## Ga7AlAs8 [F-43m], Si on Al's site, an ordered alloy
HSE06 results
remark: this method missed its lab check
max. stable charge state q: 1 e
lower end of the stable charge-state range: 0.00 e